NiZrSi (No. 44); DFT (LDA); density of states within about 0.2 eV of the Fermi level 0.660 states/eV per atom
CdBa, thin (110)-oriented layer, ~9 Å thick, outermost Ba replaced by Ca; DFT (LDA); density of states within about 0.2 eV of the Fermi level 0.855 states/eV per atom
Ni₂SrGe₂ (No. 139), (101) slab, 7.6-Å-thick slab; HISS; density of states within about 0.2 eV of the Fermi level 0.416 states/eV per atom
B2 ScZn (Pm-3m); WC; density of states within about 0.2 eV of the Fermi level 0.977 states/eV per atom; mean Fermi velocity 3.393 10⁵ m/s
Mo₃Hf₂Ge₄ (No. 14), (010) slab, 10.2-Å-thick slab; DFT (r2SCAN); density of states within about 0.2 eV of the Fermi level 0.505 states/eV per atom
Nb2WMo (F-43m), (110) surface, 4.5 Å film; DFT (PBEsol) (remark: doubtful); density of states within about 0.2 eV of the Fermi level 0.945 states/eV per atom
Au₂Pt (No. 164), (10-10) slab, 12.2-Å-thick slab; DFT (r2SCAN); density of states within about 0.2 eV of the Fermi level 0.462 states/eV per atom
CuNiSc (No. 63), (100) slab, 3.9-Å-thick slab; HSEsol; density of states within about 0.2 eV of the Fermi level 0.495 states/eV per atom